Within DFT (r2SCAN), tetragonal Mn2Sc2Ge2C (I4/mmm) is found to have an avg. Bader vol. (Sc) of 11.5 Å^3, an avg. Bader vol. (Mn) of 10.8 Å^3, an avg. Bader vol. (Ge) of 26.8 Å^3 and an avg. Bader vol. (C) of 11.4 Å^3.
Within DFT (r2SCAN), Ba2Ta2O7 (Imma) is found to have an avg. Bader vol. (Ba) of 23.0 Å^3, an avg. Bader vol. (Ta) of 9.2 Å^3 and an avg. Bader vol. (O) of 14.1 Å^3.